cubic NbMo7 in Im-3m by MACE-MPA-0 (machine-learned potential) → V/N 16 Å³/atom
tetragonal Pd4GeSi in P4mm by DFT-LDA → V/N 14 Å³/atom
Zr2PdAu3Al2 in P3m1 by GGA-PBEsol → V/N 18 Å³/atom
CaAg3Ga2 in Cmmm by r2SCAN+D3(BJ)-ATM → V/N 19 Å³/atom